First-principles data

crystal & space group & system & functional & remark & result \\
\hline
Si0.5Ge0.5(100)-p(2×2) (clean, asymmetric-dimer model) & - & F atom (bonded to C; one of 6 alike) of intact adsorbed hexafluorobutadiene, adsorbate coverage of 0.82 per nm² & r2SCAN on r2SCAN+rVV10 geometries & one random arrangement of the alloy & Bader charge of F (ground state) -0.66 e; Bader charge of F (with the core hole, counting its charge) 0.04 e; adsorbate's gain of Bader electrons with the core hole (which overstates the charge transfer) 0.32; range of the initial-state F 1s shifts over the like atoms (highest less lowest) 0.61 eV \\
am-HfO2 with a surface F concentration of 6.7 at./nm² & - & surface F atom (bonded to Hf, and to Hf of the adsorbate; 2.1 Å below the adsorbate-free surface's top heavy atom; one of 2 alike) beside intact adsorbed HfCl4, adsorbate coverage of 0.84 per nm² & r2SCAN on r2SCAN+rVV10 geometries & one small patch, and a learned potential made the glass; the surface is metastable, as it has a lower form; a bond of the surface opens & Bader charge of F (ground state) -0.77 e; Bader charge of F (with the core hole, counting its charge) -0.03 e; range of the initial-state F 1s shifts over the like atoms (highest less lowest) 0.10 eV \\
Ru(0001) slab with H adatoms in threefold fcc sites at full monolayer coverage & - & F atom (bonded to C; one of 3 alike) of intact adsorbed CF3, adsorbate coverage of 0.99 per nm² & r2SCAN on r2SCAN+rVV10 geometries & at best metastable, as a reacted form is lower & Bader charge of F (ground state) -0.68 e; Bader charge of F (with the core hole, counting its charge) 0.03 e; adsorbate's gain of Bader electrons with the core hole (which overstates the charge transfer) 0.43 \\
clean β-Ga2O3(010) surface & - & F atom (in F5W; bonded to W; F-W 1.87 Å; one of 2 alike) of reacted WF6 (split into F5W (on Ga and O) and F (on Ga)), adsorbate coverage of 0.73 per nm² & r2SCAN on r2SCAN+rVV10 geometries & the surface is metastable, as it has a lower form; other products may be lower & Bader charge of F (ground state) -0.60 e; Bader charge of F (with the core hole, counting its charge) 0.04 e; adsorbate's gain of Bader electrons with the core hole (which overstates the charge transfer) 0.31 \\
0.25 ML O(fcc)/Ir(111)-(2×2) & - & F atom (bonded to S; F-S 1.65 Å; one of 2 alike) of intact adsorbed SF4, adsorbate coverage of 0.98 per nm² & r2SCAN on r2SCAN+rVV10 geometries & at best metastable, as a reacted form is lower & Bader charge of F (ground state) -0.66 e; Bader charge of F (with the core hole, counting its charge) 0.01 e; adsorbate's gain of Bader electrons with the core hole (which overstates the charge transfer) 0.54 \\
clean β-Si3N4(0001) surface & - & F atom (in F3Si; bonded to Si, and to Si of the surface) of reacted SiF4 (split into F3Si (on N and Si) and F (on Si)), adsorbate coverage of 0.67 per nm² & r2SCAN on r2SCAN+rVV10 geometries & the surface is metastable, as it has a lower form; other products may be lower & Bader charge of F (ground state) -0.89 e; Bader charge of F (with the core hole, counting its charge) -0.10 e; adsorbate's gain of Bader electrons with the core hole (which overstates the charge transfer) 0.20 \\
pristine Al(111) & - & F atom (bonded to Al of the surface; one of 2 alike) of reacted MoF6 (split into F4Mo (on Al) and 2 × F (on Al)), adsorbate coverage of 0.91 per nm² & r2SCAN on r2SCAN+rVV10 geometries & other products may be lower & Bader charge of F (ground state) -0.88 e; Bader charge of F (with the core hole, counting its charge) -0.07 e; adsorbate's gain of Bader electrons with the core hole (which overstates the charge transfer) 0.34 \\
hexagonal WC (tungsten monocarbide) & #187 & fluorine interstitial (F_i), lowest-energy site, F coordinated by 3 W and 6 C & r2SCAN meta-GGA & - & Bader charge of F -0.72 e; Bader volume of F 6.2 Å³ \\